Formula & Symmetry & Case & Method & Remark & Result & measured \\
\hline
Ga$_{2}$PbSe$_{2}$Te$_{2}$ & #66 & - & PBEsol & - & lowest Γ-point phonon frequency excluding acoustic modes (imaginary reported as negative) 16.74 cm-1 & - \\
BaMoV2O8 & P-3m1 & - & TASK & - & total magnetic moment per atom 0.2 μB/atom & - \\
w-AlN & - & sheared by +1.5% between the [1$\bar{1}$00] and [11$\bar{2}$0] axes & PBEsol+D3(BJ) & - & calculated smallest valence-to-conduction band gap at the same k-point 4.203 eV & unstrained AlN (P63mc): band gap = 6.0 eV (direct) \\
Cu$_{2}$AgPSe$_{4}$ & #121 & - & PET-MAD-S 1.6+D3(BJ) (machine-learned potential) & - & volume 21 Å³/atom & - \\
BaCa3Rh6Cu2 & R3m & - & PBEsol & - & volume 17 Å³/atom & - \\
InCrGaF6 & C2 & - & PET-OMat-S (machine-learned potential) & - & lowest Γ-point phonon frequency excluding acoustic modes (imaginary reported as negative) 54.26 cm-1 & - \\
anatase TiO$_{2}$ & - & sheared by +3.38% between the [001] and [100] axes & r²SCAN & - & m$_{h}$* (harmonic average over directions) 1.487 m0; strain energy 2.114 meV per atom; shear stress σ$_{s}$ 1.776 GPa & unstrained TiO2 (anatase, I41/amd): hole mass = 0.8 m_e (298 K) \\
Zn$_{4}$RbP$_{3}$ & #166 & - & TASK & - & calculated smallest valence-to-conduction band gap at the same k-point 1.434 eV & - \\
W$_{5}$Ta$_{2}$ & #166 & - & LDA & doubtful: it includes the strain energy of another functional's geometry & enthalpy of formation -0.1 eV atom⁻¹ & - \\
Pd2Pb3 & P63/mmc & - & rVV10 & - & volume 25 Å³/atom & - \\
SnGe$_{4}$C & #8 & -1% [001] uniaxial strain & PBEsol & - & D(E) averaged from about 0.2 eV below to about 0.2 eV above E$_{F}$ 0.097 states/eV per atom; strain energy 0.607 meV per atom; uniaxial normal stress (compression negative) -0.931 GPa & - \\
Al$_{2}$Pt$_{2}$Lu & #129 & - & PBEsol & - & mass per unit volume 11.71 g/cc; average nearest-neighbour interatomic distance 2.584 Å; lattice parameter along the a axis 4.052 Å; lattice parameter c 10.69 Å; average of the 16 shortest interatomic distances from the Lu site 3.232 Å & - \\
PdHf$_{3}$ & #223 & - & r²SCAN & - & mass per unit volume 13.56 g/cc; average nearest-neighbour interatomic distance 2.778 Å; lattice parameter along the a axis 5.397 Å; average of the 14 shortest interatomic distances from the Hf site 3.136 Å & - \\
C$_{4}$H$_{12}$F$_{4}$O$_{2}$S$_{2}$Sn$_{2}$ & #2 & - & r2SCAN+D3(BJ)+SOC & - & calculated band gap 4.4 eV & - \\
CuPS$_{3}$ & #2 & - & PET-MAD-S 1.6 (machine-learned potential) & - & G$_{VRH}$ 11.17 GPa; polycrystalline Young's modulus (Hill) 28.91 GPa; highest Γ-point phonon frequency of the simulation cell 607.5 cm-1; E − E(C2/m order, 57% unlike pairs) 100.7 meV per atom; isotropic Poisson ratio (VRH) 0.294; polycrystalline P-wave velocity 3.680 km/s & - \\
cubic Laves phase LaAl2 & Fd-3m & - & vdW-DF & - & volume 24 Å³/atom & - \\